First-principles data

formula; case; theory; minimum Mo–Mo bond length [Å]; largest bonded Mo–Mo distance [Å]; substrate–adsorbate bond distance d(Mo–O) [Å]
bare Mo(110); "surface Mo atom (bonded to 10 Mo, and to O of the adsorbate; 0.1 Å above the adsorbate-free surface's top heavy atom; one of 2 alike) beside intact adsorbed MeCHO, coverage 0.89 per nm²"; r2SCAN+rVV10; 2.66; 3.18; 2.19